Calculated properties

tetragonal BaMg2Sn2(001) [P4/nmm, no. 129], outermost layer a half layer of Ba, subsurface Sn, 2 Mg, Sn and Ba by DFT (r2SCAN) => E_vac − EF 2.86 eV
cubic TmIr2(111) [Fd-3m, no. 227], outermost layer Ir, subsurface Tm and, on the other side, outermost layer Tm, subsurface 3 Ir by DFT (r2SCAN) => γ_avg 2.30 J/m2, average of the principal surface stresses (mean of both faces, tension positive) 3.2 N/m
orthorhombic BaCuScSe3(130) [Cmcm, no. 63], outermost layer Cu, subsurface Ba, from the bulk band edges by DFT (r2SCAN) => ionization potential 3.91 eV
C-type dysprosium oxide, arsenic incorporated on the oxygen sublattice by r²SCAN with HSE06 band edges (remark: further charges may be stable; 4f levels left out) => E(+3/+1) - E_VBM 2.00 eV, E_CBM - E(+3/+1) 3.49 eV, E(+1/−1) - E_VBM 3.38 eV, E_CBM - E(+1/−1) 2.10 eV
Hf0.5Sm0.5N [Fm-3m, no. 225], substitutionally disordered alloy by DFT (r2SCAN) => volume 13.6 A^3/atom
monoclinic Y2RhSi2 [C2/m, no. 12], Zn as a dilute alloying solute by DFT (r2SCAN) (remark: it replaces Si; with a chemical potential of -1.41 eV for the replaced atom) => solution energy relative to the elemental solute -0.25 eV
GaAs (gallium arsenide), magnesium incorporated on the gallium sublattice by DD-RSH-CAM => acceptor ionization energy (0/−1) 0.03 eV, E_CBM - E(0/−1) 1.50 eV [expt.: GaAs (F-43m): defect level above the valence band 28.4 meV (for Mg, acceptor on Ga site), defect level above the valence band 0.028 eV (for Mg, shallow acceptor)]
Ba2MgIn6 [P-3m1], (10-11) surface, ending in half a plane of Mg over 2 In by DFT (r2SCAN) => outward shift δz of outer Mg atoms with respect to mid-slab -0.54 Å
hexagonal Dy3AgGeS7 [P63, no. 173], antisite germanium on the dysprosium sublattice by r²SCAN with HSE06 band edges (remark: further charges may be stable) => number of unpaired non-4f electrons (q = 0) 1, number of unpaired non-4f electrons (q = -1) 0.00
cubic boron arsenide, carbon incorporated on the arsenic sublattice next to carbon incorporated on the arsenic sublattice by DFT (r2SCAN) => pairing energy (C_As′ + C_As′ ⇌ (C_As–C_As)′′, energy cost of separating the pair) -0.70 eV
triclinic YCuW2O8 [P-1, no. 2], magnesium incorporated on the copper sublattice by r²SCAN with HSE06 band edges (remark: further charges may be stable) => number of unpaired electrons in the +1 charge state 0.00, number of unpaired electrons in the 0 charge state 1
monoclinic InGaZnO4 (IGZO) [P2/m, no. 10], aluminum incorporated on the zinc sublattice next to antisite gallium on the zinc sublattice, compositionally ordered alloy by hybrid DFT (HSE06) => pairing energy (Al_Zn^{•} + Ga_Zn^{•} ⇌ (Al_Zn–Ga_Zn)^{••}, energy cost of separating the pair) -0.42 eV